Calculated properties

Measurements on SiO2 (amorphous) find an electron mass of 0.5 m_e (film, tunnelling effective mass, thermally grown thin oxide, Fowler-Nordheim tunnelling). According to hybrid DFT (HSE06), beta-cristobalite SiO2 (space group I-42d) (+1.2% biaxial strain in the (100) plane) has an electron band mass of 0.57 m₀.

According to rev-vdW-DF2, Ta2NbSbO10 (space group Pm, No. 6) (+3% biaxial strain in the (010) plane) (remark: doubtful) has an electron band mass of 1.27 m₀.

At the HSE06+D3 level, NaNCO (space group Cmcm) (at 8 GPa) shows an electron band mass of 1.12 m₀.

At the SG4 level, BeZn3Se2Te2 (space group Pmm2, No. 25) shows an electron band mass of 0.13 m₀.

At the TASK level, Mn3MoO6 (space group R-3) shows an electron band mass of 0.97 m₀.

According to DFT (LDA), Sr2TeSe2 (space group I4/mmm, No. 139) has an electron band mass of 0.29 m₀.

According to optB88-vdW, CS2 (space group Pbcn) (at 1.5 GPa) (remark: doubtful) has an electron band mass of 1.08 m₀.

According to optB88-vdW, C16H6S6 (space group C2/c, No. 15) (at 1.5 GPa) has an electron band mass of 2.52 m₀.